Relaxed structures from a DFT study of these cases:
- an O dangling bond (backed by one Si) with F in place of the O near the interface of SiO2 on Si(110)
- an O dangling bond (backed by one Si) near the interface of SiO2 on Si(110)

They can include metastable forms and reference structures, such as a clean host or a free molecule. Learned potentials proposed many of the starting structures, and made any amorphous part.

A periodic cell (FH5O72Si152), relaxed in r2SCAN:
230
Lattice="10.8886 0 0 0 11.5491 0 -0.1241 0.8352 31.0585" pbc="T T T"
Si 1.522 4.095 0.533
Si 1.507 0.317 0.613
Si 7.929 2.155 0.629
Si 7.963 6.08 0.636
Si 2.866 6.043 0.686
Si 1.442 7.897 0.663
Si 2.728 9.868 0.702
Si 6.629 0.207 0.834
Si 2.91 2.202 0.767
Si 6.676 4.131 0.846
Si 8.073 9.926 0.806
Si 6.692 8.034 0.858
Si 9.505 2.197 2.433
Si 0.031 4.113 2.432
Si 9.523 6.038 2.446
Si 0.017 0.296 2.491
Si -0.002 7.957 2.543
Si 9.545 9.907 2.619
Si 4.074 6.04 2.701
Si 3.995 9.882 2.691
Si 5.348 0.248 2.764
Si 4.055 2.206 2.788
Si 5.404 4.118 2.78
Si 5.386 7.993 2.774
Si 8.187 2.193 4.449
Si 1.296 0.28 4.504
Si 1.29 4.124 4.472
Si 8.191 6.04 4.454
Si 1.3 7.962 4.526
Si 6.819 0.268 4.575
Si 2.639 2.204 4.616
Si 6.839 4.119 4.595
Si 2.656 6.042 4.557
Si 6.831 7.969 4.597
Si 2.638 9.895 4.577
Si 8.184 9.898 4.555
Si 9.501 2.193 6.417
Si 10.851 4.124 6.423
Si 9.498 6.048 6.425
Si 5.426 0.274 6.477
Si 10.857 0.273 6.452
Si 4.059 2.201 6.491
Si 5.434 4.121 6.487
Si 4.059 6.041 6.459
Si 5.427 7.968 6.489
Si 10.857 7.966 6.467
Si 4.057 9.896 6.468
Si 9.508 9.895 6.489
Si 1.345 0.271 8.375
Si 6.774 0.272 8.402
Si 2.702 2.199 8.406
Si 8.136 2.196 8.35
Si 1.337 4.122 8.352
Si 6.778 4.122 8.409
Si 2.706 6.044 8.385
Si 8.133 6.05 8.356
Si 1.346 7.968 8.386
Si 6.771 7.971 8.419
Si 2.707 9.895 8.402
Si 8.133 9.895 8.399
Si 4.055 2.197 10.329
Si 9.503 2.194 10.272
Si -0.029 4.125 10.276
Si 5.417 4.122 10.329
Si 4.059 6.048 10.314
Si 9.501 6.052 10.276
Si -0.016 7.971 10.314
Si 5.419 7.973 10.349
Si 4.056 9.895 10.34
Si 9.509 9.892 10.309
Si -0.023 11.818 10.299
Si 5.415 11.82 10.324
Si 2.678 2.196 12.236
Si 8.141 2.193 12.198
Si 1.328 4.13 12.206
Si 6.786 4.124 12.241
Si 2.696 6.051 12.23
Si 8.145 6.053 12.205
Si 8.157 9.894 12.236
Si 1.328 11.814 12.237
Si 6.787 11.809 12.233
Si 1.334 7.975 12.257
Si 6.784 7.982 12.275
Si 2.697 9.898 12.271
Si 4.067 2.181 14.13
Si 9.518 2.191 14.101
Si -0.029 4.122 14.129
Si 4.08 6.067 14.136
Si 9.498 6.059 14.125
Si 5.417 11.82 14.149
Si 5.409 4.111 14.156
Si -0.022 7.975 14.195
Si 5.415 7.993 14.21
Si 4.035 9.902 14.224
Si 9.497 9.889 14.173
Si -0.024 11.814 14.168
Si 8.206 2.199 16.031
Si 1.455 4.104 15.961
Si 2.713 6.064 16.033
Si 8.07 6.051 15.991
Si 2.768 2.163 16.073
Si 6.78 4.094 16.064
Si 8.077 9.905 16.057
Si 1.321 11.847 16.111
Si 6.78 11.853 16.061
Si 1.299 7.967 16.162
Si 6.703 7.987 16.194
Si 2.67 9.897 16.181
Si 9.497 5.938 17.812
Si 9.627 2.328 17.934
Si 0.168 4.19 17.861
Si 4.115 2.181 18.019
Si 5.449 4.11 18.021
Si 4.023 5.985 17.974
Si 10.679 7.96 18.012
Si 9.416 9.959 17.96
Si -0.053 11.821 18.046
Si 5.456 11.798 18.007
Si 5.282 7.937 18.16
Si 3.99 9.975 18.169
O 8.581 2.762 19.139
O 8.583 5.517 19.129
H 3.209 2.188 19.207
O 0.993 4.332 19.299
O 3.082 5.949 19.323
O 6.433 11.714 19.333
O 6.362 4.135 19.404
O 8.531 10.084 19.354
O 0.856 11.611 19.408
O 6.094 7.662 19.589
O 3.127 10.288 19.555
Si 7.949 4.142 19.716
Si 1.892 5.33 20.215
Si 0.269 7.92 20.301
Si 7.432 10.845 20.257
Si 1.761 10.658 20.36
O 1.018 6.559 20.795
O 1.053 9.265 20.761
H 9.83 7.948 20.941
Si 6.111 8.179 21.116
O 6.652 9.704 21.099
O 8.292 4.13 21.269
O 8.097 11.881 21.304
O 2.494 4.511 21.458
O 1.947 11.455 21.747
O 4.628 8.213 21.784
O 6.985 7.202 22.088
O 3.097 2.102 22.368
O 4.952 3.985 22.355
Si 3.358 3.693 22.521
Si 8.734 4.608 22.727
Si 7.702 0.834 22.791
O 6.613 2.019 22.773
O 9.195 6.166 22.799
Si 2.082 0.986 22.937
O 9.975 3.724 23.239
Si 8.11 7.28 23.275
O 0.705 1.683 23.427
Si 6.089 3.418 23.378
Si 4.454 8.331 23.391
O 8.409 8.876 23.43
O 9.032 1.279 23.567
O 7.374 4.379 23.599
O 7.01 11.172 23.574
O 3.214 9.287 23.757
Si 10.21 2.297 23.967
O 4.125 6.861 24.001
O 5.818 8.929 24.038
O 2.938 4.053 24.053
Si 7.231 9.716 24.195
O 2.674 11.779 24.251
F 0.894 9.952 24.684
O 5.346 3.264 24.82
O 7.823 6.855 24.832
Si 2.438 10.268 24.768
Si 3.901 3.794 25.342
Si 3.609 6.69 25.533
O 10.132 2.537 25.575
O 2.01 6.947 25.622
O 7.602 9.927 25.755
O 10.28 7.134 25.921
O 9.043 4.873 26.117
O 4.013 5.227 26.096
Si 8.801 6.474 26.072
H 6.679 0.708 26.29
O 3.263 2.675 26.3
O 2.882 10.035 26.302
O 4.367 7.841 26.368
Si 9.462 3.441 26.741
Si 0.807 7.042 26.695
Si 6.781 10.886 26.788
O 5.321 10.262 26.981
Si 4.082 9.265 27.079
O 8.136 2.785 27.413
O 8.119 7.036 27.423
O 1.371 1.304 27.573
Si 2.648 2.276 27.728
O 0.9 5.772 27.673
O 1.026 8.316 27.655
O 10.479 3.601 27.993
O 7.488 10.866 28.241
O 9.869 12.021 28.351
O 2.179 3.627 28.496
O 9.696 9.417 28.501
O 3.736 1.476 28.625
Si 0.803 4.473 28.601
O 3.85 8.884 28.636
O 7.38 4.943 28.712
Si 7.453 3.345 28.773
Si 7.411 6.543 28.781
Si 0.374 9.173 28.84
Si 0.546 12.118 28.751
O 5.929 2.83 28.852
O 5.899 7.128 28.865
O 1.123 10.611 28.918
Si 8.942 10.797 28.89
Si 4.756 7.981 29.638
Si 4.804 2.048 29.695
O 8.303 2.902 30.095
O 8.291 6.981 30.084
O 0.678 1.331 30.176
O 0.563 4.869 30.152
O 0.499 8.491 30.299
O 3.761 6.982 30.438
O 8.864 10.878 30.498
O 5.525 0.882 30.551
O 5.513 8.987 30.648
H 3.546 10.704 30.618
O 4.008 3.03 30.705
H 5.591 5.025 30.775

A periodic cell (FH5O72Si152), relaxed in HSE06:
230
Lattice="10.8886 0 0 0 11.5491 0 -0.1241 0.8352 31.0585" pbc="T T T"
Si 1.524 4.092 0.548
Si 1.514 0.315 0.645
Si 7.93 2.161 0.658
Si 2.866 6.043 0.7
Si 7.961 6.083 0.654
Si 1.443 7.898 0.684
Si 2.731 9.866 0.735
Si 2.913 2.202 0.793
Si 8.061 9.931 0.821
Si 6.623 0.216 0.857
Si 6.677 4.134 0.872
Si 6.687 8.034 0.875
Si 0.029 4.115 2.444
Si 0.014 0.297 2.51
Si 9.506 2.199 2.456
Si 9.521 6.039 2.461
Si -0.006 7.958 2.557
Si 9.543 9.908 2.628
Si 4.072 6.04 2.715
Si 3.997 9.883 2.719
Si 5.346 0.25 2.786
Si 4.06 2.21 2.809
Si 5.405 4.122 2.803
Si 5.383 7.992 2.792
Si 1.296 0.281 4.518
Si 8.186 2.195 4.464
Si 1.288 4.127 4.481
Si 8.191 6.042 4.465
Si 1.298 7.963 4.536
Si 6.822 0.269 4.59
Si 2.635 2.207 4.628
Si 6.841 4.122 4.612
Si 2.653 6.043 4.567
Si 6.832 7.969 4.609
Si 2.635 9.896 4.596
Si 8.184 9.898 4.563
Si 9.501 2.195 6.426
Si 10.85 4.126 6.429
Si 9.499 6.05 6.431
Si 5.424 0.275 6.485
Si 10.855 0.274 6.461
Si 4.059 2.203 6.497
Si 5.432 4.123 6.495
Si 4.059 6.042 6.464
Si 5.425 7.969 6.496
Si 10.856 7.968 6.474
Si 4.058 9.897 6.478
Si 9.508 9.896 6.494
Si 1.346 0.272 8.377
Si 6.774 0.273 8.405
Si 2.701 2.2 8.407
Si 8.134 2.198 8.354
Si 1.339 4.123 8.353
Si 6.778 4.123 8.412
Si 2.705 6.045 8.386
Si 8.131 6.051 8.358
Si 1.347 7.97 8.387
Si 6.771 7.972 8.422
Si 2.707 9.896 8.407
Si 8.131 9.896 8.4
Si 4.056 2.198 10.326
Si 9.505 2.196 10.27
Si -0.029 4.127 10.272
Si 5.416 4.123 10.327
Si 4.06 6.049 10.312
Si 9.502 6.053 10.272
Si -0.017 7.972 10.311
Si 5.419 7.974 10.349
Si 4.058 9.895 10.339
Si 9.509 9.893 10.306
Si -0.024 11.819 10.296
Si 5.415 11.821 10.323
Si 2.676 2.197 12.226
Si 8.14 2.194 12.19
Si 1.33 4.132 12.198
Si 6.788 4.126 12.232
Si 2.696 6.053 12.223
Si 8.146 6.054 12.196
Si 1.335 7.976 12.249
Si 8.158 9.894 12.229
Si 1.33 11.813 12.228
Si 6.79 11.809 12.227
Si 6.786 7.982 12.271
Si 2.697 9.898 12.265
Si 4.07 2.181 14.113
Si 9.522 2.191 14.086
Si -0.028 4.123 14.116
Si 5.408 4.112 14.139
Si 4.082 6.069 14.125
Si 9.501 6.061 14.11
Si 5.418 11.82 14.137
Si -0.02 7.975 14.182
Si 5.417 7.994 14.202
Si 4.037 9.902 14.214
Si 9.498 9.889 14.162
Si -0.024 11.813 14.153
Si 1.462 4.105 15.941
Si 8.209 2.199 16.012
Si 6.788 4.093 16.035
Si 2.714 6.066 16.02
Si 8.069 6.053 15.969
Si 8.075 9.904 16.042
Si 6.784 11.853 16.044
Si 2.772 2.162 16.051
Si 1.298 7.967 16.147
Si 1.326 11.847 16.089
Si 6.702 7.987 16.185
Si 2.668 9.897 16.163
Si 0.174 4.194 17.838
Si 9.499 5.936 17.784
Si 9.636 2.331 17.907
Si 9.416 9.966 17.942
Si 4.126 2.179 17.989
Si 5.462 4.105 17.987
Si 4.032 5.975 17.956
Si 10.671 7.961 17.99
Si -0.048 11.824 18.019
Si 5.458 11.794 17.987
Si 5.275 7.937 18.153
Si 3.985 9.978 18.15
O 8.601 2.761 19.118
O 8.587 5.509 19.096
H 3.224 2.193 19.178
O 0.993 4.337 19.275
O 3.104 5.91 19.308
O 8.541 10.106 19.337
O 6.427 11.702 19.314
O 6.376 4.122 19.365
O 0.857 11.619 19.38
O 3.124 10.304 19.532
O 6.074 7.668 19.586
Si 7.959 4.137 19.687
Si 1.898 5.322 20.194
Si 7.432 10.848 20.241
Si 0.278 7.92 20.274
Si 1.756 10.667 20.334
O 1.054 9.27 20.719
O 1.042 6.568 20.756
H 9.848 7.937 20.931
Si 6.113 8.182 21.112
O 6.665 9.7 21.079
O 8.293 4.133 21.24
O 8.079 11.887 21.293
O 2.472 4.505 21.45
O 1.918 11.455 21.728
O 4.637 8.224 21.79
O 6.986 7.209 22.084
O 4.924 3.957 22.338
O 3.053 2.096 22.358
Si 3.33 3.681 22.512
Si 8.711 4.602 22.705
Si 7.684 0.824 22.783
O 6.596 2.007 22.773
O 9.179 6.156 22.789
Si 2.042 0.977 22.925
O 9.935 3.708 23.234
Si 8.106 7.273 23.275
O 0.668 1.672 23.418
Si 6.065 3.407 23.36
Si 4.461 8.335 23.394
O 8.412 8.866 23.432
O 9.005 1.265 23.572
O 7.34 4.382 23.559
O 6.996 11.154 23.554
O 3.238 9.308 23.757
Si 10.178 2.288 23.966
O 2.925 4.043 24.045
O 4.103 6.874 24.001
O 5.831 8.91 24.045
Si 7.235 9.709 24.19
O 2.634 11.776 24.239
F 0.911 9.915 24.705
O 5.332 3.264 24.806
O 7.834 6.849 24.834
Si 2.445 10.267 24.771
Si 3.89 3.792 25.33
Si 3.598 6.692 25.533
O 10.105 2.536 25.572
O 2.001 6.944 25.641
O 7.614 9.94 25.741
O 10.277 7.118 25.949
O 9.025 4.867 26.127
O 4.006 5.226 26.077
Si 8.796 6.467 26.085
H 6.665 0.706 26.278
O 3.258 2.68 26.298
O 2.913 10.047 26.298
O 4.359 7.834 26.372
Si 9.459 3.443 26.749
Si 0.804 7.047 26.718
Si 6.793 10.888 26.78
O 5.347 10.241 26.989
Si 4.098 9.261 27.081
O 8.148 2.789 27.449
O 8.108 7.028 27.433
O 1.389 1.305 27.605
Si 2.66 2.287 27.734
O 0.909 5.795 27.712
O 1.018 8.329 27.665
O 10.496 3.616 27.979
O 7.514 10.885 28.222
O 9.891 12.025 28.385
O 2.189 3.639 28.491
O 9.705 9.428 28.532
O 3.76 1.502 28.626
Si 0.813 4.479 28.609
O 3.867 8.882 28.637
O 7.39 4.947 28.741
Si 7.467 3.352 28.807
Si 7.41 6.544 28.798
Si 0.566 12.118 28.78
O 5.945 2.843 28.893
O 5.898 7.119 28.885
Si 0.381 9.18 28.86
O 1.136 10.611 28.941
Si 8.95 10.809 28.904
Si 4.758 7.979 29.65
Si 4.809 2.064 29.716
O 8.313 2.917 30.13
O 8.283 6.985 30.104
O 0.7 1.321 30.206
O 0.575 4.85 30.166
O 0.512 8.499 30.316
O 3.755 6.992 30.452
O 8.831 10.886 30.506
O 5.518 0.898 30.578
O 3.999 3.034 30.722
O 5.514 8.978 30.663
H 3.552 10.703 30.656
H 5.59 5.023 30.803
